## low-density amorphous InGaZnO$_{4}$ (5.53 g/cm³), O atom (neighbours Ga at 1.83 Å (which has 4 O), In at 2.03 Å (6 O), In at 2.13 Å (5 O); 3.92 Å from the defect) at interstitial H (charge -1; as H on metal; nearest metals Ga at 1.5 Å, Ga at 2.5 Å, Ga at 2.6 Å, Zn at 3.2 Å and Ga at 3.4 Å)
HSE06 on r2SCAN geometries results
remark: such values missed their lab check; a learned potential made the glass; usually not the lowest form at this charge; includes a lasting rearrangement of the glass
NQCC C_Q for ¹⁷O: 4.67 MHz
EFG asymmetry parameter η: 0.50

## amorphous In-Ga-Zn oxide (In:Ga:Zn = 3:1:2), O atom (bonded to 1 In and 2 Ga at 1.85 to 2.06 Å), defect-free, quenched sample 3
LAK on r2SCAN geometries results
remark: such values missed their lab check; a learned potential made the glass
NQCC C_Q for ¹⁷O: 4.22 MHz

## amorphous In-Ga-Zn oxide (In:Ga:Zn = 5:1:6), O atom (bonded to 2 In and 2 Zn; 2.65 Å from the defect) at an O vacancy holding one H (charge -1; as H on metal; the missing O was bonded to 1 In and 3 Zn; nearest metals Zn at 1.6 Å, Zn at 1.8 Å, In at 2.0 Å, Zn at 2.2 Å and Zn at 3.1 Å)
HSE06 on r2SCAN geometries results
remark: such values missed their lab check; a learned potential made the glass; it may ionize in a larger cell; metals trap two of the electrons, and in HSE06 such forms are almost never as stable as charge +1
NQCC C_Q for ¹⁷O: 2.09 MHz

## a-In–Ga–Zn–O with cation ratio In:Ga:Zn = 2:1:1, O atom (bonded to 4 In; 2.61 Å from the defect) at an O vacancy holding two H (charge 0; as two H on metals; the missing O was bonded to 3 In and 1 Zn; nearest metals In at 2.0 Å, In at 2.2 Å, In at 2.3 Å, Zn at 3.1 Å and Ga at 3.6 Å)
HSE06 on r2SCAN geometries results
remark: such values missed their lab check; a learned potential made the glass; the sign means little, as η is near 1
NQCC C_Q for ¹⁷O: 3.55 MHz

## a-In–Ga–Zn–O with cation ratio In:Ga:Zn = 4:1:1, O atom (bonded to 3 In and 1 Ga at 1.89 to 2.23 Å), defect-free, quenched sample 3
HSE06 on r2SCAN geometries results
remark: such values missed their lab check; a learned potential made the glass
NQCC C_Q for ¹⁷O: -1.97 MHz

## a-In–Ga–Zn–O with cation ratio In:Ga:Zn = 1:1:4, O atom (bonded to 1 In, 1 Ga and 2 Zn; 2.85 Å from the defect) (the higher in coupling of 2 such) at an O vacancy (charge 0; the missing O was bonded to 1 Ga and 2 Zn; nearest metals Ga at 1.5 Å, Zn at 1.7 Å, Zn at 1.7 Å, Zn at 3.4 Å and Zn at 3.4 Å)
LAK on r2SCAN geometries results
remark: such values missed their lab check; a learned potential made the glass
NQCC C_Q for ¹⁷O: 3.01 MHz

## a-In-Ga-O (cation ratio In:Ga = 1:2), O atom (bonded to 3 Ga; 3.68 Å from the defect) at interstitial H (charge +1; as a hydroxyl; nearest metals Ga at 2.4 Å, Ga at 2.5 Å, In at 2.6 Å, In at 2.9 Å and In at 3.1 Å)
r2SCAN results
remark: such values missed their lab check; a learned potential made the glass
NQCC C_Q for ¹⁷O: 5.42 MHz
EFG asymmetry parameter η: 0.84

## amorphous In-Ga oxide (In:Ga = 1:1), O atom (bonded to 2 In and 1 Ga at 1.82 to 2.21 Å), defect-free, quenched sample 2
LAK on r2SCAN geometries results
remark: such values missed their lab check; a learned potential made the glass
NQCC C_Q for ¹⁷O: 3.75 MHz